Simulation summary

Within PBE+D3(BJ), rhombohedral BiSbSe2Te in R3m, No. 160 is found to have an elastic constant C13 of 26.32 GPa, an elastic constant C33 of 47.80 GPa and an elastic constant C44 of 33.15 GPa.
trigonal ordered W0.5Mo0.5SeTe in P3m1, No. 156 was studied in rev-vdW-DF2, where its calculated band-gap energy equals 0.69 eV.
In the lab, unstrained InSe (γ (3R), R3m) shows a highest zone-centre phonon of 225 cm⁻¹ (single crystal, A1 nonpolar mode, Raman scattering). Within DFT-LDA, gamma-InSe in R3m (-3% uniaxial strain along [0001]) (remark: without LO-TO splitting) is found to have a highest-frequency Γ mode without LO–TO splitting of 228 1/cm.
Within GGA-PBE, a sheet of MoTe2 (+3.6% biaxial strain in its plane) is found to have a minimum optical phonon frequency ω_min at the Γ point (imaginary modes negative) of 111.1 1/cm.
rhombohedral InSb3Se3Te3 in R3m, No. 160 was studied in PET-OMat-S (machine-learned potential) (remark: doubtful: it includes the strain energy of another functional's geometry), where its ΔE_f equals -0.21 eV atom⁻¹.
orthorhombic W-Nb compound WNb2 in Fmmm, No. 69 (lattice fixed to that of WMo2) was studied in GGA-PBE, where its mean density of states in a window of roughly ±0.2 eV centred on E_F equals 0.698 states/eV per atom and its average v_F equals 7.007 10⁵ m/s.
tetragonal lead titanium tin oxide (PbTi2SnO6) in P4/mmm, No. 123 (at 3 GPa) was studied in GGA-PBEsol, where its direction-averaged hole mass m_h (harmonic mean) equals 0.378 m_e.
Ga4Al2P3As3 in Cm was studied in PET-OMat-S (machine-learned potential), where its bulk modulus B_0 equals 69 GPa.
tetragonal ordered Zr0.5Ti0.5Se2 in I-4m2, No. 119 (uniaxial strain ε = +3% along [100]) was studied in GGA-PBEsol (remark: doubtful), where its mean density of states in a window of roughly ±0.2 eV centred on E_F equals 0.223 states/eV per atom.
Ga3AlO6 in R3 (+1.2% uniaxial strain along [11-20]) was studied in GGA-PBEsol, where its avg. transverse strain ε_T equals -0.343 %.
Within PET-OMat-S (machine-learned potential), orthorhombic Ta2CN in Imm2, No. 44 is found to have a cell volume per atom of 11.2 Å³/atom.
Within TPSS, Ag4Sn in Ccce is found to have a mean density of states in a window of roughly ±0.2 eV centred on E_F of 0.379 states/eV per atom.